r²SCAN predicts that WO3 (Pbcn) (remark: doubtful) has an electron effective mass m* of 0.40 m₀. As measured, WO3 (P21/c) has an electron mass of 0.9 m_e (298 K, approximate value).

rSCAN predicts that LaBa$_{2}$SbO$_{6}$ (R$\bar{3}$) (-1.5% biaxial strain in the (0001) plane, other dimensions held) has an electron effective mass m* of 0.69 m₀.

PBEsol+D3(BJ) predicts that CuAg$_{3}$S$_{2}$ (I4$_{1}$/a) has an electron effective mass m* of 0.47 m₀.

HSE06+D3(BJ) gives C$_{8}$H$_{14}$O$_{4}$ (P1) (-1% biaxial strain in the (010) plane) (remark: doubtful: the cell may not be fully relaxed) an electron effective mass m* of 6.15 m₀.

PBEsol gives W$_{2}$ScNaO$_{8}$ (P$\bar{3}$m1) an electron effective mass m* of 1.11 m₀.

PBEsol gives HfV2WO10 (P4) (remark: doubtful) an electron effective mass m* of 1.00 m₀.

LDA gives AgZnGaS3 (Cm) (+1% biaxial strain in the (001) plane) an electron effective mass m* of 0.13 m₀.

r²SCAN gives AuBSe2 (I-42d) an electron effective mass m* of 0.10 m₀.

rev-vdW-DF2 predicts that TiSn$_{4}$S$_{4}$Se$_{6}$ (P3m1) (remark: doubtful: the gap is so narrow that the bands may be inverted) has an electron effective mass m* of 0.64 m₀.

rev-vdW-DF2 gives carbon dioxide-III (at 2 GPa) an electron effective mass m* of 0.77 m₀.

r²SCAN predicts that Mg2ZrGeO6 (R3) has an electron effective mass m* of 1.07 m₀.

r²SCAN+D3(BJ) predicts that CdI2-type ytterbium(II) iodide (P$\bar{3}$m1) (remark: doubtful: two programs disagree under rVV10) has an electron effective mass m* of 0.53 m₀.

LDA predicts that HP2-silicon disulfide has an electron effective mass m* of 0.94 m₀.

r²SCAN+D3(BJ) predicts that BrI (Cmcm) (-3% biaxial strain in the (001) plane, other dimensions held) has an electron effective mass m* of 0.63 m₀.

r²SCAN gives Al2TiO5 (Pnnm) (+1% biaxial strain in the (010) plane) an electron effective mass m* of 2.27 m₀.

PBEsol predicts that Ti2RuNiAs2 (I-42d) has an electron effective mass m* of 1.05 m₀.

PBEsol gives NbPb$_{2}$AlO$_{6}$ (Amm2) (remark: doubtful) an electron effective mass m* of 0.87 m₀.

SCAN predicts that HfAlAgSe$_{4}$ (I$\bar{4}$) has an electron effective mass m* of 0.74 m₀.

PBEsol predicts that ordered Sn$_{0.25}$Si$_{0.75}$O$_{2}$ (C2) (+4.5% biaxial strain in the (001) plane, other dimensions held) has an electron effective mass m* of 0.83 m₀.

BLYP predicts that NaSrSbCl6 (P312) (on the lattice of NaCaSbCl6) (remark: doubtful) has an electron effective mass m* of 1.74 m₀.

LDA gives C$_{12}$H$_{12}$F$_{12}$ (P$\bar{1}$) (remark: doubtful) an electron effective mass m* of 2.58 m₀.

LDA predicts that bismuth dioxide (BiO$_{2}$) (C2/c) (+3% biaxial strain in the (001) plane, other dimensions held) has an electron effective mass m* of 0.78 m₀.

MS1 predicts that SnThS$_{3}$ (P2$_{1}$/m) has an electron effective mass m* of 0.97 m₀.

r²SCAN gives barium hexafluoronickelate(IV) (BaNiF$_{6}$) (R$\bar{3}$m) (remark: doubtful) an electron effective mass m* of 2.19 m₀.

mBJ predicts that CdZn6Se7 (R3m) has an electron effective mass m* of 0.19 m₀.

r²SCAN gives CdAl2O4 (P-42m) an electron effective mass m* of 0.37 m₀.

r²SCAN gives Ac2HfN2O2 (I4/mmm) an electron effective mass m* of 0.47 m₀.

AM05 gives KCa2BiO5 (Immm) an electron effective mass m* of 0.57 m₀.

r²SCAN predicts that HfPbS$_{3}$ (R3c) (-2.4% biaxial strain in the (0001) plane, other dimensions held) has an electron effective mass m* of 0.39 m₀.

BEEF-vdW predicts that Sn$_{2}$PtTiS$_{8}$ (P2/m) (remark: doubtful) has an electron effective mass m* of 1.04 m₀.

HSE06+D3 gives C5FeO5 (C2/c) an electron effective mass m* of 3.52 m₀.

r²SCAN+rVV10 gives GeH$_{2}$F$_{2}$ (C2/m) an electron effective mass m* of 0.93 m₀.